When CaLaSe2 [R-3m] is calculated with PBEsol, the incompressibility is 63 GPa.

We ran PBE0 on tetragonal rubidium sodium magnesium arsenide RbNaMg$_2$As$_2$ [P4mm] and found that its incompressibility is 23 GPa.

We ran MACE-MPA-0 (machine-learned potential) on trigonal tantalum niobium hafnium carbide Ta$_2$Nb$_3$HfC$_6$ [P3m1] and found that its incompressibility is 340 GPa.

We ran PBEsol on MgRuSn [Pmmm] and found that its incompressibility is 101 GPa.

We ran PBEsol on monoclinic CrWCu$_8$ intermetallic [P2/m] and found that its incompressibility is 188 GPa.

When monoclinic Rb$_2$I$_2$BrCl [Cm] (1:1 superlattice) is calculated with MACE-MPA-0 (machine-learned potential), the incompressibility is 7 GPa.

We ran PBEsol on tetragonal Cu$_3$AsTe$_4$ [I-42m] and found that its incompressibility is 61 GPa.

We ran PBEsol on tetragonal Mg$_3$Cu$_2$Tl intermetallic [P4/mmm] and found that its incompressibility is 54 GPa.

We ran PET-OMAD-S (machine-learned potential) on tetragonal BeGeSb$_2$ [I-42d] and found that its incompressibility is 54 GPa.

When rhombohedral niobium diboride [R-3m] is calculated with r²SCAN, the incompressibility is 240 GPa.

When rhombohedral Nb$_3$Mo$_4$ intermetallic [R3m] is calculated with MACE-MPA-0 (machine-learned potential), the incompressibility is 268 GPa.

We ran PBEsol on cubic barium aluminum bismuth oxide Ba$_2$AlBiO$_6$ [Fm-3m] and found that its incompressibility is 141 GPa.

We ran PBEsol on trigonal Mo$_3$Cu$_2$Al$_3$ intermetallic [P3m1] and found that its incompressibility is 151 GPa.

We ran PBEsol on tetragonal Pd$_2$CuAl$_3$ intermetallic [P4/mmm] and found that its incompressibility is 158 GPa.

We ran PET-MAD-S 1.6 (machine-learned potential) on rhombohedral cadmium aluminum fluoride CdAlF$_6$ [R-3] and found that its incompressibility is 22 GPa.

As measured, Ru (P63/mmc) has a bulk modulus of 320.8 GPa (hcp). When hcp ruthenium is calculated with r²SCAN, the incompressibility is 341 GPa.